compound, symmetry, system, method, remark, electron affinity (EA) [eV]
SrPb2Te3, #164, "(11-20)-oriented surface, 6.9 Å film", DFT-PBEsol, -, 3.72
RbAuSe, Cmcm, "(100) surface, 6.8 Å film", HISS, -, 2.32
ordered AlP0.25As0.75, #156, "(11-20)-oriented surface, 6.0 Å film", WC, -, 4.47
TlNi3O6, #12, "(010)-oriented surface, 12.7 Å film", DFT-r2SCAN, doubtful, 5.40
double perovskite Ca2NiWO6, -, "(010)-oriented surface, 11.0 Å film", DFT-HSE06, -, 3.06
ordered Cd0.75Zn0.25S0.75Te0.25, #160, "(11-20)-oriented surface, 4.1 Å film", PBEsol+D3(BJ), -, 4.62
HC2N3, #36, "(110)-oriented surface, 7.7 Å film", r2SCAN+D3(BJ)-ATM, -, 3.45
Ca2CdBi2, Cmc21, "(100) surface, 4.7 Å film", DFT (LDA), -, 4.03
orthorhombic LuGaO3, -, "(100)-oriented surface, 5.5 Å film", HISS, -, 2.58
ordered CuIn0.5Al0.5SSe, #5, "(100)-oriented surface, 8.3 Å film", DFT (LDA), -, 3.88
BiSBr, P21/m, "sheet, 2 layers", r2SCAN+D3(BJ), -, 4.84
VTeSe4, P-1, "sheet, 1 layer", DFT (LDA), -, 4.97
Na3Ba3AsSb2, #189, "(10-10)-oriented surface, 21.6 Å film", DFT-HSE06, -, 2.05
AsP5, -, "neutral P vacancy (site 4 of 5) in a sheet, 30-atom cell", sX-LDA, doubtful, 4.67
GaAl2P3, #20, "(110)-oriented surface, 5.2 Å film", DFT-PBEsol, -, 4.26
ordered In0.25Ga0.75P0.75As0.25, #160, "(11-20)-oriented surface, 7.9 Å film", HISS, -, 3.81